Calculated properties

crystal, system, method, remark, result
amorphous Ga-Zn oxide (Ga:Zn = 1:1), "Ga atom (bonded to 4 O; 3.90 Å from the defect) at an O vacancy holding one H (charge +1; as H on metal; the missing O was bonded to 1 Ga and 2 Zn; nearest metals Zn at 1.7 Å, Zn at 2.0 Å, Ga at 2.9 Å, Ga at 3.0 Å and Ga at 3.4 Å)", LAK on r2SCAN geometries, such values missed their lab check; a learned potential made the glass, nuclear quadrupole coupling constant C_Q of ⁷¹Ga 15.7 MHz
a-Ga2O3, "Ga atom (bonded to 4 O; 2.35 Å from the defect) at interstitial H (charge +1; as a hydroxyl; nearest metals Ga at 2.3 Å, Ga at 2.3 Å, Ga at 2.5 Å, Ga at 2.5 Å and Ga at 3.1 Å)", r²SCAN, such values missed their lab check; a learned potential made the glass, nuclear quadrupole coupling constant C_Q of ⁷¹Ga 19.8 MHz; ηQ 0.59
amorphous In-Ga-Zn-O (In:Ga:Zn = 2:1:2), "Ga atom (bonded to 4 O; 3.47 Å from the defect) at interstitial H (charge +1; as a hydroxyl; nearest metals Zn at 2.5 Å, Ga at 2.5 Å, Zn at 2.5 Å, In at 2.7 Å and In at 2.7 Å)", r²SCAN, such values missed their lab check; a learned potential made the glass; includes a lasting rearrangement of the glass, nuclear quadrupole coupling constant C_Q of ⁷¹Ga 29.4 MHz; ηQ 0.28
non-crystalline In-Ga oxide of metal composition In:Ga = 1:1, "Ga atom (bonded to 4 O; 3.70 Å from the defect) at an O vacancy holding two H (charge +2; as one H on metal and a hydroxyl; the missing O was bonded to 3 Ga; nearest metals Ga at 1.9 Å, Ga at 2.0 Å, Ga at 2.4 Å, In at 3.3 Å and Ga at 3.3 Å)", r²SCAN, such values missed their lab check; a learned potential made the glass, nuclear quadrupole coupling constant C_Q of ⁷¹Ga 18.8 MHz; ηQ 0.51
non-crystalline Ga-Zn oxide of metal composition Ga:Zn = 1:5, "Ga atom (bonded to 4 O at 1.82 to 1.90 Å), pristine, quenched model 5", r²SCAN, such values missed their lab check; a learned potential made the glass, nuclear quadrupole coupling constant C_Q of ⁷¹Ga 12.1 MHz; ηQ 0.74
amorphous In-Ga-Zn oxide (In:Ga:Zn = 2:3:1), "Ga atom (bonded to 4 O; 3.37 Å from the defect) at interstitial H (charge -1; as a hydroxyl; nearest metals Zn at 2.4 Å, Zn at 2.5 Å, In at 2.6 Å, Ga at 2.9 Å and Ga at 3.3 Å)", r²SCAN, "such values missed their lab check; a learned potential made the glass; metals trap two of the electrons, and in HSE06 such forms are almost never as stable as charge +1; includes a lasting rearrangement of the glass", nuclear quadrupole coupling constant C_Q of ⁷¹Ga 22.8 MHz; ηQ 0.45
non-crystalline Ga-Zn oxide of metal composition Ga:Zn = 5:1, "Ga atom (bonded to 4 O; 3.61 Å from the defect) at interstitial H (charge -1; as H on metal; nearest metals Zn at 1.6 Å, Ga at 1.7 Å, Ga at 3.0 Å, Ga at 3.1 Å and Ga at 3.6 Å)", r²SCAN, such values missed their lab check; a learned potential made the glass; usually not the lowest form at this charge, nuclear quadrupole coupling constant C_Q of ⁷¹Ga -25.3 MHz; ηQ 0.20
amorphous InGaZnO4 generated with a cooling rate of 3 K/ps, "Ga atom (bonded to 4 O; 3.91 Å from the defect) at an O vacancy holding two H (charge +2; as one H on metal and a hydroxyl; the missing O was bonded to 2 In and 2 Zn; nearest metals In at 2.1 Å, In at 2.1 Å, Zn at 2.2 Å, Zn at 2.5 Å and Ga at 3.4 Å)", LAK on r2SCAN geometries, such values missed their lab check; a learned potential made the glass, nuclear quadrupole coupling constant C_Q of ⁷¹Ga 12.0 MHz